First-principles data

r2SCAN meta-GGA predicts that Co25Ni4 (I-43m) has a heat of formation of 0.06 eV/atom.
r2SCAN+rVV10 predicts that Ga<sub>2</sub>GeSbAs (Imm2, orthorhombic) has a heat of formation of -0.22 eV/atom.
HSE06+D3 predicts that Sb<sub>2</sub>S<sub>3</sub> (Pnma, orthorhombic) has a heat of formation of -0.30 eV/atom. As measured, it has a formation enthalpy of -36 kcal/mol, or -0.312 eV/atom (298 K).
r2SCAN meta-GGA gives Fe<sub>3</sub>Ni (Pm-3n, cubic) a heat of formation of -0.03 eV/atom.
vdW-DF3-opt2 predicts that Na<sub>4</sub>Cu<sub>2</sub>GeSbS<sub>2</sub> (I4/mmm, tetragonal) has a heat of formation of -0.35 eV/atom.
r2SCAN+rVV10 predicts that AgRh3Se8 (R-3) has a heat of formation of -0.40 eV/atom.
r2SCAN meta-GGA predicts that AgCuB<sub>2</sub>Se<sub>4</sub> (P222<sub>1</sub>, orthorhombic) has a heat of formation of -0.14 eV/atom.
r2SCAN meta-GGA gives Mg<sub>7</sub>Ti<sub>9</sub>N<sub>16</sub> (P2/m, monoclinic) a heat of formation of -1.62 eV/atom.
r2SCAN meta-GGA gives SrLaSn2SiP3S12 (P1) a heat of formation of -0.95 eV/atom.
HSE06 hybrid DFT predicts that MgBe2S3 (Imm2) has a heat of formation of -1.27 eV/atom.
r2SCAN meta-GGA predicts that Sc<sub>3</sub>O<sub>4</sub> (I-43m, cubic) has a heat of formation of -3.51 eV/atom.
r2SCAN meta-GGA predicts that MnPd<sub>4</sub> (I4/m, tetragonal) has a heat of formation of -0.29 eV/atom.